Within HSE06, a substitutional Zr impurity at the Si site neighboring K in an interstitial position in alpha-quartz SiO2 (P3_221) (charge 0, spin 1/2, about C1 symmetry, nucleus: O with 1 Si at 1.58 Å and 1 Zr at 1.98 Å, 1.98 Å from the atom with the most spin) (remark: this charge is never the stable one) is found to have an isotropic ¹⁷O HFCC of -0.64 MHz, a ¹⁷O anisotropic HFCC A_aniso (A∥ = A_iso + 2A_aniso) of -2.56 MHz, a ¹⁷O C_Q of -2.88 MHz, an asymmetry parameter of the electric-field-gradient (EFG) tensor of 0.46, a Voronoi spin population of the atom of 0.045 electrons and a p-projected spin magnetization within the atom's PAW sphere of 0.005 electrons.
Within DD-PBE0 on HSE06 geometries, a substitutional Ti impurity at the Ga site in β-Ga2O3 (charge 0, spin 1/2, on the Ga site with 6 O at a mean 2.00 Å, about Cs symmetry, nucleus: O with 2 Ga at 1.82 to 1.93 Å and 1 Ti at 2.01 Å, 2.01 Å from the atom with the most spin, mean of 2 alike) is found to have an isotropic ¹⁷O HFCC of 5.07 MHz, a ¹⁷O anisotropic HFCC A_aniso (A∥ = A_iso + 2A_aniso) of -2.22 MHz, a ¹⁷O C_Q of -3.92 MHz and a Voronoi spin population of the atom of 0.019 electrons.
A substitutional S impurity at the O site neighboring a substitutional Si impurity at the Hf site in monoclinic HfO2 (charge -1, spin 1/2, on the O site with 4 Hf at a mean 2.20 Å, about C1 symmetry, nucleus: O with 3 Hf at 2.04 to 2.18 Å, 4.84 Å from the atom with the most spin) was studied in DD-PBE0 on HSE06 geometries (remark: this charge is never the stable one), where its isotropic ¹⁷O HFCC equals -10.5 MHz, its ¹⁷O anisotropic HFCC A_aniso (A∥ = A_iso + 2A_aniso) equals -2.63 MHz, its ¹⁷O C_Q equals 1.01 MHz and its Voronoi spin population of the atom equals 0.026 electrons.
Within DD-PBE0 on HSE06 geometries, a substitutional W impurity at the Hf site neighboring interstitial O in ordered Hf0.5Zr0.5O2 (Pc) (polar orthorhombic phase, Hf and Zr in alternate (001) planes, charge +1, spin 1/2, about C1 symmetry, nucleus: O with 1 W at 1.95 Å, 1 O at 1.97 Å and 2 Zr at 2.31 to 2.53 Å, part of the defect and with the most spin) (remark: this charge is never the stable one) is found to have an isotropic ¹⁷O HFCC of -45.9 MHz, a ¹⁷O anisotropic HFCC A_aniso (A∥ = A_iso + 2A_aniso) of -96.3 MHz, a ¹⁷O C_Q of -6.79 MHz and a Voronoi spin population of the atom of 0.587 electrons.
Within DD-PBE0 on HSE06 geometries, a substitutional Hf impurity at the Al site neighboring a substitutional Hf impurity at the Al site in α-Al2O3 (charge 0, spin 1, about Ci symmetry, nucleus: O with 2 Al at 1.77 to 1.86 Å and 2 Hf at 2.07 to 2.11 Å, 2.07 Å from the atom with the most spin, mean of 2 alike) (remark: the ground state is unsure) is found to have an isotropic ¹⁷O HFCC of 2.31 MHz, a ¹⁷O anisotropic HFCC A_aniso (A∥ = A_iso + 2A_aniso) of 2.29 MHz and a Voronoi spin population of the atom of 0.111 electrons.
A substitutional Ni impurity at the Si site in sinoite (Si2N2O) (charge 0, spin 2, about C1 symmetry, nucleus: O with 2 Si at 1.61 to 1.63 Å, 3.77 Å from the atom with the most spin) was studied in HSE06, where its isotropic ¹⁷O HFCC equals -2.85 MHz, its ¹⁷O anisotropic HFCC A_aniso (A∥ = A_iso + 2A_aniso) equals -1.05 MHz, its ¹⁷O C_Q equals -5.26 MHz, its asymmetry parameter of the electric-field-gradient (EFG) tensor equals 0.17, its Voronoi spin population of the atom equals 0.021 electrons and its s contribution to the site's PAW-sphere spin magnetisation equals 0.002 electrons.
A substitutional vanadium impurity at the Mg site in rock-salt MgO (charge 0, spin 3/2, about Oh symmetry, nucleus: O with 5 Mg at 2.08 to 2.11 Å and 1 V at 2.14 Å, 2.14 Å from the atom with the most spin, mean of 6 alike) was studied in r2SCAN on HSE06 geometries (remark: in a test radical the isotropic part was over 25% off the all-electron value), where its isotropic ¹⁷O HFCC equals -0.97 MHz and its ¹⁷O anisotropic HFCC A_aniso (A∥ = A_iso + 2A_aniso) equals 0.91 MHz.
Within DD-PBE0 on HSE06 geometries, a substitutional Tc impurity at the Ti site in rutile TiO2 (P4_2/mnm) (charge -1, spin 1, about D2h symmetry, nucleus: O with 2 Ti at 1.87 to 1.94 Å and 1 Tc at 2.05 Å, 2.05 Å from the atom with the most spin, mean of 4 alike) is found to have an isotropic ¹⁷O HFCC of -0.33 MHz, a ¹⁷O anisotropic HFCC A_aniso (A∥ = A_iso + 2A_aniso) of -2.62 MHz, a ¹⁷O C_Q of -2.62 MHz and a Voronoi spin population of the atom of 0.040 electrons.